Relaxed structures from a DFT study of interstitial H in amorphous In-Sn oxide (In:Sn = 1:1)

They can include metastable forms and reference structures, such as a clean host or a free molecule. Learned potentials proposed many of the starting structures, and made any amorphous part.

A periodic cell (HIn28O98Sn28, charge +1), relaxed in HSE06:
155
Lattice="12.6437 0 0 0 12.6437 0 0 0 12.6437" pbc="T T T"
O 9.828 9.24 0.024
In 3.115 11.363 0.016
O 8.372 11.596 0.016
Sn 0.064 0.312 0.102
In 6.825 6.133 0.36
O 10.831 6.695 0.532
O 1.223 4.296 0.692
In 7.704 9.704 0.66
O 11.106 3.88 0.752
Sn 3.308 5.013 0.759
O 2.489 6.809 0.754
O 10.897 0.482 1.027
O 6.379 8.08 1.023
O 1.196 11.581 1.019
O 0.477 8.445 1.191
In 8.629 0.524 1.272
O 3.285 2.931 1.264
O 8.374 5.016 1.335
O 3.204 9.692 1.347
O 5.194 5.195 1.409
O 3.923 12.588 1.573
In 10.918 8.417 1.69
O 0.696 1.565 1.753
In 5.194 2.175 1.759
O 6.1 10.566 1.787
O 6.673 0.76 2.08
In 11.122 2.139 2.213
O 8.949 2.427 2.194
Sn 4.903 8.97 2.236
In 11.034 5.418 2.284
Sn 0.936 10.09 2.263
O 8.908 9.073 2.437
O 11.53 10.248 2.424
Sn 1.518 3.368 2.474
In 2.317 0.482 2.761
O 2.66 5.017 2.826
In 1.88 7.062 2.802
Sn 5.494 12.039 2.972
O 3.96 7.403 3.088
O 8.855 12.054 3.11
O 12.313 3.755 3.17
Sn 8.065 3.976 3.156
O 12.461 6.709 3.212
O 6.043 3.412 3.415
In 5.173 5.67 3.458
O 7.31 5.832 3.602
O 4.561 1.141 3.684
O 10.023 7.113 3.663
O 1.638 8.935 3.707
Sn 9.921 10.443 3.688
O 1.518 11.503 3.693
O 6.215 8.322 3.76
O 4.425 10.455 3.805
O 9.889 4.458 3.854
O 2.115 2.173 3.962
Sn 8.107 7.755 3.969
O 10.754 1.751 4.263
In 9.068 0.635 4.767
O 11.444 9.242 4.89
O 8.618 9.524 4.923
Sn 2.659 10.289 4.851
O 6.435 12.51 4.924
Sn 5.899 1.892 5.008
Sn 11.315 3.519 4.998
Sn 11.551 7.242 5.036
O 10.646 11.744 5
O 7.859 2.434 5.062
O 4.726 6.029 5.452
O 12.073 5.247 5.593
In 5.177 8.04 5.552
In 2.195 2.282 6.021
O 0.06 2.445 6.044
O 0.729 7.371 5.983
O 7.516 7.376 5.969
O 3.27 8.755 6.023
O 3.415 11.763 5.985
O 2.481 4.328 6.317
Sn 11.711 10.675 6.285
O 4.532 2.477 6.399
O 1.124 10.281 6.37
In 5.456 11.499 6.502
O 6.026 9.581 6.557
O 10.341 3.161 6.793
O 6.745 4.527 6.804
Sn 1.026 5.536 6.799
O 10.572 7.123 6.821
O 9.427 0.655 6.907
In 4.576 4.617 6.93
In 8.072 9.491 6.918
Sn 11.39 1.341 7.118
In 8.173 3.064 7.266
Sn 1.703 8.543 7.341
O 12.258 12.268 7.258
O 6.701 1.295 7.365
O 10.15 10.001 7.372
Sn 7.796 6.169 7.478
O 1.992 1.165 7.686
In 2.384 11.764 7.823
O 2.075 6.725 8.077
O 7.388 11.166 8.127
O 9.019 4.866 8.215
O 4.625 12.093 8.34
Sn 10.613 8.33 8.372
Sn 8.225 0.277 8.535
O 0.264 4.822 8.461
O 8.401 7.965 8.479
O 12.583 9.107 8.521
In 10.939 4.373 8.647
Sn 5.106 1.404 8.679
O 2.663 9.712 8.651
O 11.791 2.02 8.936
O 4.004 4.947 8.893
O 6.499 6.252 8.977
O 8.679 2.176 9.15
O 5.401 8.911 9.421
O 5.92 3.099 9.473
O 1.152 11.869 9.511
In 1.236 1.402 9.673
O 10.957 6.658 9.708
O 3.511 1.623 9.79
In 2.142 5.345 9.826
In 6.078 10.957 9.925
O 9.64 12.427 9.879
O 6.586 0.413 9.951
H 11.897 6.525 9.971
O 10.174 9.251 10.074
Sn 7.003 7.847 10.205
Sn 5.497 4.955 10.27
Sn 3.599 9.056 10.277
Sn 0.292 10.231 10.28
In 10.339 1.679 10.497
O 1.483 3.338 10.618
O 2.743 7.324 10.703
O 10.73 3.982 10.757
O 7.39 9.665 11.042
In 6.969 2.208 11.105
O 0.533 5.851 11.216
O 12.281 8.467 11.231
O 4.379 10.699 11.154
O 5.666 6.705 11.318
In 9.774 10.93 11.31
O 8.433 6.963 11.409
O 1.907 9.686 11.408
O 7.114 4.357 11.538
O 3.8 4.504 11.514
Sn 10.298 7.716 11.451
O 11.874 11.457 11.488
O 12.153 1.853 11.586
In 3.332 2.313 11.728
Sn 12.559 3.941 11.832
O 1.973 0.617 11.859
O 8.829 1.993 12.027
Sn 1.257 7.669 12.087
O 5.328 2.011 12.343
In 9.2 4.063 12.342

A periodic cell (HIn28O98Sn28, charge +1), relaxed in r2SCAN:
155
Lattice="12.6437 0 0 0 12.6437 0 0 0 12.6437" pbc="T T T"
In 3.041 11.344 0.015
O 8.404 11.56 0.063
Sn 12.633 0.182 0.203
In 6.914 6.115 0.31
O 10.844 6.626 0.548
In 7.64 9.678 0.537
O 11.071 3.815 0.769
O 1.092 4.3 0.778
Sn 3.407 5.073 0.825
H 0.958 5.277 0.756
O 3.304 9.288 0.833
O 2.112 6.611 0.908
O 6.391 8.033 0.963
O 10.852 0.42 1.191
In 8.593 0.583 1.215
O 3.22 2.984 1.268
O 1.111 11.507 1.34
O 8.394 4.982 1.367
O 5.291 5.141 1.419
O 0.328 8.638 1.428
In 10.762 8.417 1.619
O 3.811 12.508 1.62
O 6.025 10.56 1.665
O 0.677 1.604 1.766
In 5.176 2.276 1.798
O 6.591 0.775 1.903
Sn 4.907 8.912 2.138
O 11.144 10.403 2.248
In 11.143 2.143 2.263
O 8.954 2.395 2.295
In 11.032 5.399 2.28
O 8.73 9.07 2.342
Sn 1.565 3.324 2.598
Sn 0.424 10.167 2.749
In 2.151 0.335 2.779
O 2.749 4.959 2.91
Sn 5.485 12.058 2.9
In 1.928 7.028 3.033
O 4.005 7.299 2.957
O 8.573 12.168 3.12
O 12.345 3.77 3.226
Sn 8.084 3.954 3.222
O 12.557 6.586 3.261
O 6.028 3.45 3.482
In 5.197 5.592 3.512
O 10.101 7.198 3.523
Sn 9.609 10.552 3.518
O 7.337 5.822 3.633
O 1.855 9.034 3.581
O 4.337 10.45 3.623
O 4.607 1.184 3.671
O 6.212 8.342 3.718
O 9.905 4.503 3.909
Sn 8.109 7.715 3.911
O 2.123 2.044 4.011
O 1.272 11.553 4.018
O 10.826 1.755 4.337
O 11.852 9.311 4.586
In 9.089 0.699 4.78
O 8.749 9.41 4.895
Sn 2.718 10.303 4.877
O 10.533 11.688 4.857
O 6.45 12.487 4.886
Sn 11.654 7.275 4.971
Sn 5.904 1.859 5.092
O 7.872 2.482 5.073
Sn 11.337 3.56 5.064
O 4.708 6.036 5.478
In 5.25 8.031 5.56
O 12.038 5.297 5.691
O 0.88 7.312 5.904
O 7.492 7.388 5.927
O 3.34 8.734 6.007
O 3.481 11.798 5.954
In 2.216 2.221 6.072
O 0.131 2.565 6.132
Sn 11.796 10.732 6.076
O 2.526 4.307 6.26
O 1.196 10.237 6.403
O 4.502 2.444 6.494
O 6.112 9.615 6.472
In 5.524 11.527 6.528
O 10.541 7.29 6.633
O 10.361 3.15 6.836
O 6.728 4.524 6.802
Sn 1.06 5.471 6.836
O 12.443 12.393 6.849
O 9.466 0.628 6.913
In 8.154 9.527 6.883
In 4.556 4.63 6.992
Sn 11.436 1.386 7.143
O 6.659 1.27 7.295
In 8.225 3.106 7.271
O 10.295 10.043 7.252
Sn 7.779 6.201 7.446
Sn 1.771 8.493 7.357
O 2.165 1.13 7.774
In 2.366 11.689 7.802
O 9.047 4.924 8.142
O 2.077 6.686 8.142
O 7.409 11.17 8.07
Sn 10.708 8.359 8.301
O 4.632 12.04 8.348
O 8.446 8.047 8.446
Sn 8.204 0.297 8.503
O 0.324 4.67 8.479
O 0.06 8.953 8.483
Sn 4.997 1.4 8.63
O 2.794 9.682 8.618
In 10.964 4.79 8.806
O 6.491 6.273 8.949
O 11.871 1.758 9.022
O 3.921 4.978 8.951
O 8.614 2.192 9.152
O 5.825 3.1 9.447
O 5.465 8.915 9.433
O 0.952 11.748 9.374
O 10.829 6.776 9.555
In 1.238 1.214 9.737
O 6.572 0.427 9.91
O 3.535 1.38 9.949
In 6.083 10.982 9.886
O 9.586 12.4 9.862
In 2.042 5.46 9.978
O 10.641 9.452 10.019
Sn 7.085 7.844 10.186
Sn 5.454 4.974 10.271
Sn 3.656 9.104 10.309
Sn 0.098 10.132 10.263
In 10.299 1.648 10.457
O 1.513 3.103 10.747
O 10.62 3.887 10.716
O 2.748 7.457 10.949
O 7.523 9.714 10.945
In 6.901 2.196 11.082
O 0.376 5.58 11.216
O 4.442 10.743 11.18
O 5.697 6.719 11.31
O 1.885 9.962 11.35
In 9.73 10.892 11.286
O 8.522 6.939 11.371
Sn 10.551 7.583 11.378
O 12.505 8.371 11.406
O 7.104 4.345 11.509
O 3.72 4.595 11.55
O 11.829 11.417 11.59
O 12.021 1.751 11.702
In 3.259 2.293 11.771
Sn 12.478 3.761 11.768
O 1.879 0.46 11.947
O 8.764 1.948 12.045
In 9.178 4.023 12.346
O 5.268 2.123 12.367
Sn 1.596 8.253 12.509
O 9.812 9.109 12.516

A periodic cell (HIn28O98Sn28, charge +1), relaxed in HSE06:
155
Lattice="12.6437 0 0 0 12.6437 0 0 0 12.6437" pbc="T T T"
O 8.412 11.545 0.096
Sn 12.621 0.184 0.199
In 6.91 6.138 0.286
O 10.841 6.662 0.59
In 7.634 9.675 0.561
O 1.04 4.269 0.739
H 1.021 5.256 0.69
O 11.055 3.829 0.753
O 2.04 6.569 0.834
O 3.266 9.287 0.827
Sn 3.44 5.118 0.85
O 6.379 8.039 0.979
O 10.842 0.419 1.172
In 8.579 0.574 1.23
O 3.237 3.027 1.249
O 8.36 4.994 1.316
O 5.317 5.152 1.44
O 0.337 8.635 1.45
O 1.055 11.502 1.359
O 3.753 12.433 1.616
O 0.676 1.607 1.735
In 10.741 8.413 1.695
O 6.027 10.541 1.702
O 6.564 0.745 1.831
In 5.231 2.337 1.758
Sn 4.875 8.924 2.125
In 11.137 2.155 2.206
O 8.947 2.418 2.231
In 11.118 5.391 2.265
O 11.141 10.37 2.32
O 8.702 9.09 2.389
Sn 1.579 3.314 2.553
In 2.115 0.326 2.765
O 3.96 7.261 2.77
Sn 0.431 10.155 2.773
O 2.677 4.981 2.853
Sn 5.428 12.074 2.859
In 1.887 7.037 2.961
Sn 8.135 4 3.139
O 12.376 3.769 3.191
O 8.598 12.218 3.163
O 12.533 6.617 3.276
O 6.148 3.454 3.412
O 4.585 1.255 3.527
In 5.321 5.789 3.492
Sn 9.588 10.582 3.544
O 10.089 7.242 3.593
O 1.847 9.007 3.61
O 4.32 10.42 3.604
O 7.432 5.838 3.654
O 6.141 8.175 3.738
O 9.954 4.481 3.836
O 2.09 2.037 3.984
Sn 8.11 7.751 3.964
O 1.307 11.525 4.017
O 10.853 1.756 4.246
O 11.874 9.301 4.635
In 9.154 0.731 4.815
O 6.323 12.519 4.796
Sn 5.886 1.898 4.939
O 8.704 9.46 4.918
Sn 2.734 10.278 4.889
O 10.553 11.683 4.871
Sn 11.388 3.531 5.018
Sn 11.649 7.276 5.005
O 7.849 2.408 5.151
O 4.771 6.073 5.466
O 12.041 5.28 5.659
In 5.277 8.073 5.669
O 0.86 7.301 5.942
In 2.256 2.251 6.046
O 7.504 7.416 5.987
O 3.337 8.712 6.029
O 3.495 11.762 5.971
O 0.15 2.53 6.115
Sn 11.805 10.727 6.088
O 4.536 2.578 6.235
O 2.52 4.331 6.29
O 6.141 9.729 6.413
O 1.204 10.229 6.417
In 5.538 11.644 6.558
O 10.338 3.029 6.682
O 10.592 7.304 6.695
Sn 1.038 5.464 6.84
O 12.443 12.388 6.848
O 9.461 0.558 6.942
In 4.591 4.62 6.938
O 6.79 4.556 6.864
In 8.15 9.554 6.918
Sn 11.445 1.374 7.14
In 8.29 3.141 7.222
O 10.299 10.053 7.255
O 6.474 1.037 7.351
Sn 1.748 8.484 7.368
Sn 7.854 6.213 7.485
O 2.287 1.143 7.758
In 2.389 11.672 7.804
O 9.209 4.944 8.016
O 2.012 6.684 8.173
O 7.444 11.121 8.182
Sn 10.701 8.408 8.336
O 0.297 4.627 8.441
O 4.597 11.92 8.433
Sn 8.172 0.283 8.51
O 8.46 8.068 8.468
O 0.047 8.978 8.509
O 2.775 9.648 8.627
Sn 4.996 1.246 8.805
In 11.022 4.923 8.946
O 3.976 5.036 8.916
O 11.874 1.723 9.014
O 6.605 6.234 9.009
O 8.564 2.19 9.077
O 5.464 8.87 9.44
O 0.973 11.752 9.362
O 5.743 3.033 9.489
O 10.787 6.861 9.626
In 1.262 1.201 9.702
In 6.09 10.924 9.921
O 9.536 12.437 9.905
O 6.561 0.388 9.993
O 3.502 1.278 10.048
In 2.083 5.49 9.987
O 10.639 9.5 10.05
Sn 7.088 7.832 10.213
Sn 5.462 4.957 10.262
Sn 3.655 9.091 10.297
Sn 0.1 10.148 10.266
In 10.284 1.668 10.423
O 1.512 3.052 10.745
O 10.593 3.872 10.722
O 2.737 7.474 10.957
O 7.495 9.68 10.994
In 6.884 2.201 11.103
O 0.328 5.511 11.095
O 4.44 10.688 11.204
O 5.693 6.701 11.305
O 1.87 9.965 11.337
In 9.749 10.932 11.325
O 8.52 6.976 11.42
Sn 10.539 7.646 11.442
O 12.499 8.389 11.425
O 7.098 4.341 11.479
O 3.705 4.634 11.557
O 11.836 11.433 11.575
O 11.98 1.753 11.707
In 3.223 2.305 11.804
Sn 12.481 3.725 11.754
O 1.85 0.442 11.977
O 8.747 1.949 12.017
O 5.244 2.163 12.356
In 9.169 3.993 12.356
Sn 1.588 8.278 12.513
O 9.825 9.146 12.575
In 3.005 11.334 12.636

A periodic cell (HIn28O98Sn28, charge +1), relaxed in r2SCAN:
155
Lattice="12.6437 0 0 0 12.6437 0 0 0 12.6437" pbc="T T T"
H 11.799 6.332 0.019
In 3.106 11.374 0.005
O 8.367 11.593 0.032
Sn 0.029 0.281 0.141
In 6.852 6.121 0.349
O 10.913 6.599 0.352
In 7.671 9.695 0.597
O 11.129 3.888 0.84
O 1.224 4.322 0.798
Sn 3.316 5.004 0.775
O 2.558 6.84 0.809
O 6.353 8.074 0.976
O 1.212 11.58 1.04
O 10.877 0.433 1.12
O 0.428 8.39 1.201
In 8.637 0.553 1.265
O 3.281 2.912 1.293
O 3.154 9.67 1.338
O 8.479 5.114 1.399
O 5.223 5.157 1.406
In 10.894 8.423 1.599
O 3.941 12.607 1.573
O 6.06 10.588 1.704
O 0.689 1.557 1.796
In 5.201 2.184 1.787
O 6.702 0.794 2.109
O 8.962 2.512 2.153
Sn 4.897 8.968 2.207
In 11.15 2.095 2.292
O 8.902 9.081 2.345
Sn 0.937 10.059 2.256
O 11.521 10.273 2.325
In 10.98 5.346 2.409
Sn 1.525 3.362 2.55
In 2.327 0.455 2.778
O 2.746 4.994 2.897
In 1.926 7.023 2.868
Sn 5.537 12.035 2.977
O 8.809 12.05 3.095
O 12.513 6.608 3.213
O 4.005 7.411 3.167
O 12.303 3.72 3.267
Sn 8.05 3.963 3.251
O 5.995 3.417 3.483
In 5.108 5.557 3.48
O 10.075 7.122 3.481
O 7.271 5.835 3.606
Sn 9.931 10.455 3.611
O 6.265 8.43 3.705
O 1.634 8.907 3.711
O 1.486 11.483 3.705
O 4.59 1.105 3.751
O 4.43 10.455 3.781
Sn 8.113 7.742 3.892
O 2.152 2.144 3.998
O 9.842 4.491 4.023
O 10.699 1.75 4.32
In 9.033 0.581 4.81
O 11.501 9.238 4.789
Sn 2.672 10.282 4.84
O 8.678 9.482 4.858
O 10.66 11.744 4.937
O 6.523 12.481 4.945
O 7.884 2.457 5.042
Sn 11.583 7.233 4.983
Sn 5.922 1.861 5.104
Sn 11.288 3.495 5.105
O 4.7 6.013 5.465
In 5.178 8.026 5.455
O 12.057 5.241 5.644
O 7.487 7.391 5.899
O 0.748 7.338 5.959
O 3.283 8.734 5.994
O 3.411 11.789 5.961
In 2.204 2.238 6.06
O 0.082 2.429 6.09
Sn 11.745 10.672 6.209
O 2.494 4.3 6.295
O 1.151 10.258 6.336
O 4.507 2.429 6.516
O 6.008 9.56 6.514
In 5.448 11.482 6.506
O 10.461 7.148 6.669
O 6.735 4.517 6.76
Sn 1.035 5.496 6.818
In 8.06 9.511 6.843
O 9.457 0.628 6.931
O 10.375 3.153 6.924
In 4.563 4.631 6.971
Sn 11.425 1.331 7.204
O 12.357 12.267 7.153
O 6.715 1.332 7.309
In 8.212 3.099 7.296
Sn 1.72 8.51 7.324
O 10.149 10.031 7.28
Sn 7.759 6.202 7.428
O 2.055 1.146 7.745
In 2.313 11.724 7.788
O 2.099 6.695 8.077
O 7.363 11.182 8.061
O 8.969 4.905 8.218
Sn 10.61 8.342 8.257
O 4.614 12.097 8.337
O 8.358 8.03 8.437
O 12.599 9.071 8.429
Sn 8.214 0.284 8.527
O 0.295 4.76 8.506
Sn 5.049 1.446 8.606
O 2.701 9.701 8.602
In 10.91 4.768 8.804
O 3.951 4.909 8.924
O 6.444 6.265 8.93
O 11.901 1.827 9.048
O 8.643 2.193 9.189
O 5.919 3.119 9.444
O 5.385 8.928 9.395
O 10.781 6.774 9.525
O 1.106 11.79 9.512
In 1.274 1.327 9.736
O 3.527 1.591 9.844
O 6.576 0.428 9.911
In 2.074 5.333 9.859
In 6.043 10.987 9.879
O 9.643 12.449 9.858
O 10.378 9.442 9.969
Sn 6.979 7.863 10.165
Sn 5.477 4.958 10.271
Sn 3.578 9.063 10.261
Sn 0.163 10.181 10.257
In 10.348 1.72 10.48
O 1.493 3.316 10.689
O 2.753 7.296 10.699
O 10.732 4.002 10.81
O 7.428 9.707 10.977
In 6.979 2.208 11.069
Sn 10.299 7.754 11.212
O 12.294 8.424 11.247
O 4.382 10.694 11.164
O 5.659 6.71 11.309
In 9.738 10.964 11.294
O 0.52 5.837 11.416
O 8.419 7.006 11.377
O 1.88 9.681 11.39
O 3.793 4.5 11.53
O 11.844 11.454 11.54
O 7.132 4.356 11.571
O 12.091 1.868 11.712
In 3.351 2.306 11.764
O 1.941 0.609 11.856
Sn 12.58 3.887 11.905
O 8.832 1.948 12.045
Sn 1.323 7.702 12.109
O 5.358 2.014 12.359
In 9.202 3.995 12.455
O 9.826 9.159 12.572

A periodic cell (HIn28O98Sn28, charge +1), relaxed in HSE06:
155
Lattice="12.6437 0 0 0 12.6437 0 0 0 12.6437" pbc="T T T"
H 11.777 6.347 0.005
In 3.128 11.282 0.048
Sn 0.065 0.288 0.14
O 8.411 11.588 0.06
In 6.831 6.105 0.339
O 10.901 6.618 0.351
In 7.683 9.696 0.588
O 1.234 4.26 0.787
Sn 3.289 5.002 0.781
O 2.442 6.796 0.831
O 11.131 3.92 0.851
O 6.439 8.047 1.005
O 10.906 0.437 1.117
O 3.413 9.492 1.088
O 1.212 11.527 1.072
O 0.354 8.494 1.209
In 8.633 0.548 1.285
O 3.297 2.907 1.294
O 8.407 5.062 1.372
O 5.186 5.194 1.406
In 10.83 8.405 1.624
O 3.906 12.536 1.599
O 0.714 1.534 1.798
In 5.216 2.202 1.783
O 6.151 10.567 1.788
O 6.673 0.771 2.054
O 8.975 2.486 2.152
Sn 4.968 8.935 2.19
In 11.164 2.108 2.261
O 11.353 10.319 2.309
In 11.079 5.342 2.437
O 8.873 9.062 2.382
Sn 0.687 10.137 2.366
Sn 1.555 3.335 2.548
In 2.312 0.428 2.79
O 2.731 4.982 2.887
In 1.96 7.04 2.881
Sn 5.52 12.034 2.964
O 8.757 12.093 3.144
Sn 8.073 3.967 3.204
O 12.552 6.632 3.229
O 4.025 7.399 3.169
O 12.344 3.708 3.262
O 6.047 3.426 3.442
In 5.144 5.568 3.478
O 10.097 7.113 3.49
O 7.306 5.825 3.614
O 1.676 8.966 3.602
Sn 9.815 10.47 3.625
O 4.606 1.144 3.7
O 6.27 8.391 3.733
O 4.381 10.456 3.724
O 1.409 11.506 3.755
Sn 8.119 7.713 3.924
O 2.148 2.118 4.006
O 9.874 4.457 3.965
O 10.754 1.747 4.28
O 11.548 9.249 4.74
In 9.097 0.631 4.827
Sn 2.66 10.272 4.815
O 8.683 9.44 4.899
O 10.636 11.722 4.911
O 6.431 12.469 4.943
O 7.87 2.427 5.044
Sn 11.611 7.253 4.989
Sn 5.92 1.847 5.081
Sn 11.307 3.484 5.094
O 4.736 5.993 5.468
In 5.162 8.016 5.46
O 12.055 5.241 5.63
O 0.784 7.322 5.941
O 7.512 7.364 5.922
O 3.264 8.723 5.966
O 3.391 11.746 5.955
In 2.197 2.255 6.064
O 0.085 2.451 6.114
Sn 11.74 10.677 6.171
O 2.485 4.306 6.34
O 1.133 10.226 6.322
O 4.532 2.444 6.476
O 6.008 9.551 6.504
In 5.42 11.46 6.501
O 10.553 7.198 6.692
O 10.338 3.069 6.837
O 6.739 4.521 6.822
Sn 1.013 5.492 6.829
O 9.483 0.564 6.946
In 8.05 9.505 6.874
In 4.569 4.618 6.978
O 12.375 12.285 7.059
Sn 11.431 1.33 7.21
O 6.727 1.332 7.333
In 8.216 3.097 7.287
Sn 1.715 8.507 7.322
O 10.17 10.037 7.263
Sn 7.759 6.201 7.46
O 2.07 1.138 7.729
In 2.286 11.717 7.762
O 9.051 4.918 8.112
O 2.045 6.701 8.099
O 7.37 11.176 8.085
Sn 10.627 8.384 8.275
O 4.623 12.109 8.311
O 8.364 8.038 8.442
Sn 8.217 0.285 8.53
O 0.264 4.775 8.511
O 12.609 9.081 8.459
Sn 5.075 1.426 8.629
O 2.702 9.692 8.589
In 10.913 4.853 8.876
O 3.963 4.96 8.929
O 6.491 6.256 8.977
O 11.908 1.783 9.055
O 8.66 2.194 9.165
O 5.373 8.915 9.42
O 5.895 3.113 9.465
O 10.764 6.828 9.549
O 1.083 11.793 9.471
In 1.299 1.324 9.718
O 3.533 1.603 9.836
O 6.577 0.429 9.918
In 2.075 5.363 9.884
In 6.038 10.982 9.874
O 9.62 12.469 9.89
O 10.362 9.47 9.987
Sn 6.969 7.868 10.189
Sn 5.472 4.958 10.283
Sn 3.565 9.08 10.266
Sn 0.179 10.193 10.258
In 10.35 1.732 10.476
O 1.485 3.319 10.672
O 2.728 7.331 10.735
O 10.73 4.012 10.826
O 7.383 9.705 11
In 6.966 2.214 11.08
O 4.33 10.755 11.081
Sn 10.286 7.795 11.227
O 12.287 8.44 11.247
O 5.656 6.705 11.316
In 9.784 11.001 11.324
O 0.511 5.838 11.432
O 8.424 7.031 11.371
O 1.863 9.701 11.383
O 3.779 4.507 11.542
O 11.875 11.467 11.539
O 7.119 4.359 11.552
O 12.07 1.887 11.742
In 3.345 2.302 11.761
O 1.927 0.605 11.854
Sn 12.589 3.888 11.902
O 8.822 1.967 12.032
Sn 1.302 7.754 12.143
O 5.345 2.029 12.36
In 9.209 3.989 12.461
O 9.815 9.175 12.592

A periodic cell (HIn28O98Sn28, charge -1), relaxed in r2SCAN:
155
Lattice="12.6437 0 0 0 12.6437 0 0 0 12.6437" pbc="T T T"
Sn 0.041 0.298 0.08
In 6.787 6.087 0.4
O 10.874 6.657 0.464
In 7.701 9.665 0.582
O 11.085 3.86 0.729
O 1.216 4.293 0.703
Sn 3.305 4.996 0.779
O 2.553 6.838 0.802
O 10.878 0.415 1.031
O 6.329 8.063 0.958
O 1.21 11.567 0.968
In 8.63 0.523 1.203
O 0.471 8.422 1.159
O 3.269 2.89 1.271
O 3.182 9.661 1.323
O 8.425 5.059 1.37
O 5.167 5.177 1.498
O 3.945 12.565 1.513
In 10.927 8.394 1.612
O 0.686 1.533 1.744
In 5.191 2.123 1.719
O 6.08 10.542 1.705
O 6.683 0.724 2.029
O 8.935 2.443 2.116
In 11.102 2.108 2.185
Sn 4.896 8.926 2.183
Sn 0.95 10.076 2.21
In 10.982 5.401 2.252
O 8.917 9.041 2.335
O 11.539 10.249 2.346
Sn 1.483 3.35 2.475
In 2.366 0.485 2.734
O 2.646 4.995 2.859
In 1.894 7.039 2.861
Sn 5.534 11.994 2.946
O 8.852 12.048 3.036
O 12.27 3.718 3.148
Sn 8.054 3.951 3.171
O 12.483 6.662 3.157
O 3.98 7.418 3.316
O 6.045 3.288 3.382
O 7.241 5.79 3.628
O 10.068 7.098 3.56
Sn 9.935 10.445 3.601
O 1.504 11.519 3.65
O 4.553 1.048 3.704
In 5.033 5.391 3.66
O 6.288 8.39 3.663
O 1.619 8.943 3.684
O 4.428 10.412 3.779
O 2.145 2.171 3.947
O 9.87 4.454 3.88
Sn 8.14 7.723 3.876
O 10.704 1.714 4.224
In 9.029 0.574 4.756
O 11.452 9.207 4.838
O 8.6 9.577 4.796
Sn 2.638 10.317 4.821
O 10.664 11.727 4.945
O 6.531 12.492 4.877
Sn 5.894 1.865 5.05
O 7.881 2.443 5.037
Sn 11.287 3.465 4.995
Sn 11.594 7.205 4.976
In 5.072 8.126 5.301
O 12.095 5.199 5.503
O 0.839 7.313 5.831
O 7.853 7.383 5.863
O 3.433 11.788 5.941
In 2.21 2.252 6.012
O 0.08 2.38 5.991
O 3.232 8.768 5.987
O 2.468 4.352 6.233
O 1.12 10.283 6.322
Sn 11.686 10.635 6.26
O 6.01 9.584 6.405
O 4.463 2.379 6.483
In 5.497 11.516 6.48
O 6.63 4.46 6.683
O 10.384 3.117 6.813
In 4.508 4.726 6.818
Sn 0.967 5.505 6.784
In 8.041 9.46 6.799
O 9.427 0.61 6.881
O 10.859 7.035 6.868
O 5.306 6.833 6.987
Sn 11.412 1.319 7.137
In 8.219 3.102 7.189
O 6.673 1.275 7.267
Sn 1.65 8.517 7.292
O 10.087 9.946 7.291
O 12.245 12.211 7.253
Sn 7.506 6.196 7.374
O 1.994 1.116 7.668
H 5.043 7.367 7.765
In 2.391 11.712 7.796
O 8.963 4.965 7.894
O 7.351 11.155 8.036
O 2.023 6.702 8.059
O 4.608 12.062 8.32
O 0.229 4.716 8.433
O 8.252 7.989 8.431
Sn 10.536 8.299 8.35
O 12.551 9.117 8.425
Sn 8.197 0.279 8.488
Sn 5.026 1.443 8.557
O 2.678 9.65 8.598
In 10.832 4.862 8.681
O 3.966 4.904 8.87
O 11.882 1.816 8.981
O 8.63 2.205 9.096
O 6.67 6.048 9.165
O 5.369 8.774 9.339
O 5.892 3.066 9.457
O 1.184 11.792 9.503
O 10.679 6.735 9.629
In 1.238 1.333 9.663
O 3.49 1.577 9.777
In 2.087 5.3 9.792
In 6.057 10.925 9.831
O 9.619 12.454 9.833
O 6.572 0.388 9.877
O 10.247 9.345 10.027
Sn 7 7.782 10.229
Sn 0.243 10.179 10.239
Sn 5.443 4.894 10.3
Sn 3.583 8.997 10.251
In 10.334 1.745 10.411
O 1.475 3.295 10.617
O 10.686 4.008 10.698
O 2.742 7.257 10.693
O 7.348 9.647 10.99
In 6.954 2.148 11.057
O 4.398 10.643 11.108
O 12.302 8.429 11.195
O 0.579 5.803 11.261
In 9.774 10.959 11.27
O 5.598 6.667 11.351
Sn 10.324 7.676 11.37
O 1.911 9.656 11.383
O 3.777 4.461 11.534
O 8.394 6.986 11.514
O 11.875 11.459 11.463
O 12.091 1.879 11.637
O 7.067 4.29 11.616
In 3.298 2.296 11.713
O 1.944 0.598 11.815
Sn 12.536 3.937 11.816
O 8.828 1.962 11.985
Sn 1.26 7.612 12.084
O 5.301 1.948 12.299
In 9.165 4.048 12.345
O 9.846 9.228 12.591
In 3.108 11.338 12.594
O 8.333 11.585 12.598
